Within DFT-PBEsol, the point defect Pd_Zr (q = 0) in LaZrPd6 (P4/mmm) (32-atom host supercell) is found to have a density of states N(E) averaged over approximately E_F ± 0.4 eV of 0.507 states/eV per atom.
The point defect Mo_Nb (next to 12 Nb, 1 Pd and 1 W) in Nb6WPd (I4/mmm) (1 out of 24) was studied in DFT-PBEsol, where its density of states N(E) averaged over approximately E_F ± 0.4 eV equals 0.838 states/eV per atom.
Zr4Ti3N7 (P-1) was studied in DFT-PBEsol, where its density of states N(E) averaged over approximately E_F ± 0.4 eV equals 0.373 states/eV per atom.
Within v2-sregTM, Ni5Ga2Sb (I4/mmm) is found to have a density of states N(E) averaged over approximately E_F ± 0.4 eV of 0.530 states/eV per atom.
Within DFT-PBEsol, the point defect B_P in ScZr2P (Cmcm) (1 out of 6) is found to have a density of states N(E) averaged over approximately E_F ± 0.4 eV of 0.874 states/eV per atom.
The point defect Hf_La in LaPtAs (P-6m2) (1 out of 12) was studied in MS-PBEl, where its density of states N(E) averaged over approximately E_F ± 0.4 eV equals 0.406 states/eV per atom.
Within optB88-vdW, Mg14ZrNi (P-6m2) is found to have a density of states N(E) averaged over approximately E_F ± 0.4 eV of 0.496 states/eV per atom.
The point defect Zn_Ge in YbFe2Ge2 (I4/mmm) (1 out of 10) was studied in SOGGA (remark: 4f moments left out), where its density of states N(E) averaged over approximately E_F ± 0.4 eV equals 0.732 states/eV per atom, its spin polarization near E_F equals -42.53 %, its net spin magnetisation per cell equals 15.11 μ_B and its largest local spin magnetic moment μ_spin equals 1.799 μ_B.
Within DFT-r2SCAN, Sr substituting for Cd in CdO (Fm-3m) (1 in 16) (remark: doubtful: the average over energy may be far from the value at the Fermi level itself, and can even change the other way) is found to have a density of states N(E) averaged over approximately E_F ± 0.4 eV of 0.181 states/eV per atom.
The point defect B_i (q = 0) in Zr4NbCN4 (R-3m) (30-atom host supercell) was studied in AM05, where its density of states N(E) averaged over approximately E_F ± 0.4 eV equals 0.319 states/eV per atom.
A neutral Sn-on-Au antisite in AuSnSb (P3m1) (27-atom cell) was studied in AM05, where its density of states N(E) averaged over approximately E_F ± 0.4 eV equals 0.509 states/eV per atom.
Within DFT-HSE06, V substituting for Nb (site 1 of 2) in Nb4B2SnAs (P-6m2) (1 in 16) is found to have a density of states N(E) averaged over approximately E_F ± 0.4 eV of 0.283 states/eV per atom.
The point defect Hf_Y (site 1 of 2) in LaY4In5 (P4/mmm) (1 out of 16) was studied in DFT-PBEsol, where its density of states N(E) averaged over approximately E_F ± 0.4 eV equals 0.630 states/eV per atom.
Within mBEEF, MgLaSi2 (I41/amd) is found to have a density of states N(E) averaged over approximately E_F ± 0.4 eV of 0.245 states/eV per atom.
The point defect Sn_Zr in Zr3Ag3S8 (R-3m) (1 out of 6) was studied in DFT-HSE06 (remark: doubtful: the cells may differ in a second way, such as a distortion that only some of them made, so their differences needn't come from the stated change), where its density of states N(E) averaged over approximately E_F ± 0.4 eV equals 0.184 states/eV per atom.
Within optB88-vdW, a neutral N interstitial in La2RuIrP2O2 (P-4m2) (32-atom cell) is found to have a density of states N(E) averaged over approximately E_F ± 0.4 eV of 0.142 states/eV per atom.
Co5Ag3 (P1) was studied in DFT-PBEsol, where its density of states N(E) averaged over approximately E_F ± 0.4 eV equals 1.104 states/eV per atom, its spin polarization near E_F equals -71.85 % and its largest local spin magnetic moment μ_spin equals 1.751 μ_B.
The point defect Va_Ga (q = 0) (next to 6 Ga, 4 Pt and 4 Ru) in Ru2PtGa3 (P4/mmm) (24-atom host supercell) was studied in DFT-r2SCAN, where its density of states N(E) averaged over approximately E_F ± 0.4 eV equals 0.631 states/eV per atom.
Within r2SCAN+rVV10, Ta3Ru4Cu (Pmmm) is found to have a density of states N(E) averaged over approximately E_F ± 0.4 eV of 0.384 states/eV per atom.
The point defect Bi_Sb in AuInSb (F-43m) (1 out of 8) was studied in optPBE-vdW, where its density of states N(E) averaged over approximately E_F ± 0.4 eV equals 0.558 states/eV per atom.
Within r2SCAN+D3(BJ), the point defect Va_Si (q = 0) (site 2 of 5) in Si5C7 (Pmm2) (48-atom host supercell) is found to have a density of states N(E) averaged over approximately E_F ± 0.4 eV of 0.016 states/eV per atom.
Within DFT-PBEsol, ordered Mg0.75Zn0.25Cu2 (Cm) is found to have a density of states N(E) averaged over approximately E_F ± 0.4 eV of 0.371 states/eV per atom.
Within DFT-r2SCAN, Cu2AlTeSe2 (Cmc21) is found to have a density of states N(E) averaged over approximately E_F ± 0.4 eV of 0.543 states/eV per atom.
Within HISS, Y8As4P3S (R-3m) is found to have a density of states N(E) averaged over approximately E_F ± 0.4 eV of 0.140 states/eV per atom.
Within DFT-HSE06, the point defect Pt_Ge in hexagonal Mn3Ge (1 out of 6) is found to have a density of states N(E) averaged over approximately E_F ± 0.4 eV of 0.436 states/eV per atom, a spin polarization near E_F of -42.15 %, a net spin magnetisation per cell of 71.5 μ_B and a largest local spin magnetic moment μ_spin of 4.087 μ_B.
The point defect K_Sr in SrPt3P (C2/m) (1 out of 6) was studied in DFT-PBEsol, where its density of states N(E) averaged over approximately E_F ± 0.4 eV equals 0.392 states/eV per atom.
Within MS-PBEl, inverse Heusler Mn2CoGe (F-43m) (remark: doubtful) is found to have a density of states N(E) averaged over approximately E_F ± 0.4 eV of 0.481 states/eV per atom, a spin polarization near E_F of 84.33 % and a largest local spin magnetic moment μ_spin of 3.132 μ_B.
The point defect F_O (1-fold site) in vanadyl molybdate (P4/n) (x_F = 5%) was studied in rVV10, where its density of states N(E) averaged over approximately E_F ± 0.4 eV equals 0.223 states/eV per atom, its spin polarization near E_F equals 77.83 %, its net spin magnetisation per cell equals 4.998 μ_B and its largest local spin magnetic moment μ_spin equals 1.357 μ_B.
Within vdW-DF2, CoCuP (P4/nmm) is found to have a density of states N(E) averaged over approximately E_F ± 0.4 eV of 0.558 states/eV per atom.
Within DFT-PBEsol, the point defect Cd_Ga (5-fold site) in Ba2Zn4Ga3Ge (C222) (1 out of 9) is found to have a density of states N(E) averaged over approximately E_F ± 0.4 eV of 0.450 states/eV per atom.
Within DFT-HSE06, the point defect Fe_Ni in CoNi2Al4 (R-3m) (1 out of 8) is found to have a density of states N(E) averaged over approximately E_F ± 0.4 eV of 0.246 states/eV per atom.
Within DFT-PBEsol, V2CuAl (P4/mmm) is found to have a density of states N(E) averaged over approximately E_F ± 0.4 eV of 0.839 states/eV per atom.